With r2SCAN, we obtain for Sc5VN6 (space group C2/m) an elastic constant (C46) of -19.4 GPa.

Calculations on Al₃RhRu₂ (space group Cmmm) with r2SCAN yield an elastic constant (C44) of 133 GPa, an elastic constant (C55) of 132 GPa and an elastic constant (C66) of 111 GPa.